{"compound": "NiSi", "space_group": "Pnma, No. 62", "system": "V_Si–N complex", "method": "r2SCAN+rVV10 on rescaled r2SCAN geometries", "remark": "not checked against measurements", "log10 of the vacancies per host atom needed to trap half of the N (100 °C)": -10.4, "log10 of the vacancies per host atom needed to trap half of the N (400 °C)": -6.0, "log10 of the vacancies per host atom needed to trap half of the N (800 °C)": -4.0}